DFT results

Task: estimate the r2SCAN+rVV10 result for CuMnP2S6 (C2).
Answer: largest atomic moment 4.17 μB, magnetisation 0.00 T and lead of parallel spins over the best other order -12 meV per magnetic atom

Task: estimate the r2SCAN+U result for Mn3FeO4 (P222) (remark: the magnetic order is undecided).
Answer: largest atomic moment 4.00 μB and magnetisation 0.11 T

Task: estimate the r2SCAN result for CMnNi3 (No. 221).
Answer: largest atomic moment 4.17 μB, magnetisation 1.24 T, size of the spin polarisation at Fermi level 76 % and lead of parallel spins over the best other order 79 meV per magnetic atom

Task: estimate the r2SCAN+rVV10 result for MnNiO3 (No. 11).
Answer: largest atomic moment 2.53 μB, magnetisation 0.00 T and lead of parallel spins over the best other order -27.9 meV per magnetic atom
When MnNiO3 (R-3) is measured, the ordered moment is 2.2 μB (for Mn, neutron diffraction). When MnNiO3 (ilmenite, R-3) is measured, the saturation magnetisation is 0.126 T (298 K).

Task: estimate the r2SCAN result for Na2NiTiO4 (P2/m).
Answer: largest atomic moment 1.62 μB, magnetisation 0.00 T and lead of parallel spins over the best other order -7 meV per magnetic atom

Q: What does r2SCAN+U give for Co2F6K (No. 131)?
A: The largest atomic moment is 3.11 μB, the magnetisation is 0.09 T and the lead of parallel spins over the best other order is -110 meV per magnetic atom.

Q: What does r2SCAN+rVV10 give for stannite copper cobalt tin selenide?
A: The largest atomic moment is 2.26 μB, the magnetisation is 0.00 T and the lead of parallel spins over the best other order is -28 meV per magnetic atom.

Task: estimate the r2SCAN+rVV10 result for NTeTh (No. 129).
Answer: largest atomic moment 0.37 μB, magnetisation 0.00 T, size of the spin polarisation at Fermi level 0.0 % and lead of parallel spins over the best other order -9 meV per magnetic atom

Task: estimate the PBE result for IrMoO4 (No. 113).
Answer: largest atomic moment 0.59 μB, magnetisation 0.00 T and lead of parallel spins over the best other order -10 meV per magnetic atom

Q: What does r2SCAN+U+rVV10 give for Cl5K2Ni (No. 123)?
A: The largest atomic moment is 1.10 μB, the magnetisation is 0.00 T and the lead of parallel spins over the best other order is -64 meV per magnetic atom.

Task: estimate the r2SCAN+U result for ferric potassium sulfate (KFe(SO4)2) (No. 12).
Answer: largest atomic moment 4.04 μB, magnetisation 0.00 T and lead of parallel spins over the best other order -10.4 meV per magnetic atom

Task: estimate the PBE result for Cr2MgTe4 (No. 227).
Answer: largest atomic moment 3.03 μB, magnetisation 0.35 T and lead of parallel spins over the best other order 22 meV per magnetic atom

Task: estimate the r2SCAN result for C2GdNb (No. 194).
Answer: largest atomic moment 7.03 μB, magnetisation 1.50 T, size of the spin polarisation at Fermi level 0.0 % and lead of parallel spins over the best other order 18.5 meV per magnetic atom

Task: estimate the r2SCAN result for EuCO3 (Pnma).
Answer: largest atomic moment 6.77 μB, magnetisation 1.28 T and lead of parallel spins over the best other order 3 meV per magnetic atom

Q: What does r2SCAN give for HgMnS2 (No. 160)?
A: The largest atomic moment is 4.18 μB, the magnetisation is 0.00 T and the lead of parallel spins over the best other order is -81 meV per magnetic atom.

Q: What does r2SCAN+rVV10 give for CdMn2OSe2 (No. 119)?
A: The largest atomic moment is 3.88 μB, the magnetisation is 0.00 T and the lead of parallel spins over the best other order is -199 meV per magnetic atom.

Task: estimate the r2SCAN+U+rVV10 result for BF6Mn (No. 4) (remark: the magnetic order is undecided).
Answer: largest atomic moment 3.17 μB, magnetisation 0.52 T and lead of parallel spins over the best other order 0.0 meV per magnetic atom

Q: What does r2SCAN give for GdO3Rh (No. 63) (remark: the magnetic order is undecided)?
A: The largest atomic moment is 6.84 μB, the magnetisation is 0.00 T and the lead of parallel spins over the best other order is 0.0 meV per magnetic atom.

Task: estimate the HSE06 result for CuRhF6 (R-3).
Answer: largest atomic moment 1.21 μB, magnetisation 0.25 T and lead of parallel spins over the best other order 20 meV per magnetic atom

Q: What does r2SCAN give for Mo3S4 (No. 2)?
A: The largest atomic moment is 0.84 μB, the magnetisation is 0.08 T, the size of the spin polarisation at Fermi level is 9 % and the lead of parallel spins over the best other order is 5.5 meV per magnetic atom.

Q: What does r2SCAN+U give for CoO5Si2 (No. 66)?
A: The largest atomic moment is 2.49 μB, the magnetisation is 0.00 T and the lead of parallel spins over the best other order is -18.6 meV per magnetic atom.

Q: What does r2SCAN give for CuFeP (No. 129)?
A: The largest atomic moment is 1.33 μB, the magnetisation is 0.00 T, the size of the spin polarisation at Fermi level is 0.0 % and the lead of parallel spins over the best other order is -22.5 meV per magnetic atom.

Q: What does r2SCAN give for Co2CsLaO6 (No. 225)?
A: The largest atomic moment is 2.26 μB, the magnetisation is 0.63 T, the size of the spin polarisation at Fermi level is 61 % and the lead of parallel spins over the best other order is 41 meV per magnetic atom.

Q: What does r2SCAN+U give for Fe4Li3MoO8 (No. 12) (remark: the magnetic order is undecided)?
A: The largest atomic moment is 3.97 μB, the magnetisation is 0.08 T and the lead of parallel spins over the best other order is -17 meV per magnetic atom.